Formula	Symmetry	Theory	Remark	Formation energy from the elements [eV/atom]
YPt2B2	Fddd	MACE-MPA-0 (machine-learned potential)	doubtful: it relaxed to a cell whose proportions differ from the given one's by over 8%	-0.63
Rb2Sn3Te5	C2/m	HSE06 hybrid DFT	-	-0.56
Zr3Ru2Si4	C2/m	r2SCAN-L	-	-0.77
Ca2NbO4	I4/mmm	BEEF-vdW	-	-2.84
YHBrI	P-3m1	DFT-LDA	-	-1.73
HfSnS2Se2	Cm	rVV10	-	-0.89
Sc2InGa2N5	P-1	SevenNet-l3i5+D3(BJ) (machine-learned potential)	-	-0.86
CSe2	P-3m1	mBEEF	doubtful: it includes the strain energy of another functional's geometry	1.60